First-principles data

crystal	space group	theory	remark	result	measured
monoclinic WN2O7	P2_1	r2SCAN+rVV10	-	density 4.41 g/cm³; energy above competing phases 94 meV/atom; cohesive energy 4.77 eV/atom	-
Nb2S3	P21/m	r2SCAN+DMFT at 600 K with a fixed double counting	-	magnetic ions' share of the states at the poorer edge of the gap by DMFT, taken as 0 if there is no gap or a wide band sets it 0.00 %	-
tetragonal TiV2O6	P4_2/m	r2SCAN+U	-	energy of formation -2.7 eV/atom	-
orthorhombic CrTi2N3	Immm	DFT (PBEsol)	-	volume 9 Å³/atom	-
monoclinic NiTi2S4	C2/m	r2SCAN meta-GGA	-	shear modulus 57 GPa; Young's modulus 138 GPa	-
BaNi2Cu2Au2ZnSn2	R-3m	r2SCAN meta-GGA	-	density 9.42 g/cm³; energy above competing phases 161 meV/atom; cohesive energy 3.62 eV/atom; states at Fermi level 0.37 per eV per atom	-
rhombohedral Mn4Rh3Pt	R-3m	r2SCAN meta-GGA	-	net moment 0.0 μB/atom	-
monoclinic ZnGeSiO5	P2/c	r2SCAN meta-GGA	-	net moment 0.0 μB/atom	-
orthorhombic tricobalt boride	Pnma	r2SCAN meta-GGA	-	net moment 1.1 μB/atom	saturation moment per atom 0.833 μB (Fe3C type)
monoclinic gadolinium disulfide	P2_1/c	r2SCAN meta-GGA	-	energy of formation -2.0 eV/atom	-
monoclinic Fe3Ni3P2	C2	r2SCAN+DMFT at 600 K with a fixed double counting, paramagnetic	-	paramagnet's gap by DMFT 0.0 eV; largest instantaneous local moment along one axis by DMFT 2.34 μB; paramagnet's largest lasting local moment along one axis by DMFT 1.79 μB	-
orthorhombic Fe3Ru3Ag	Pmm2	r2SCAN meta-GGA	the magnetic order is undecided	largest atomic moment 2.97 μB; magnetisation 1.00 T; size of the spin polarisation at Fermi level 25 %; lead of parallel spins over the best other order 0.0 meV per magnetic atom	-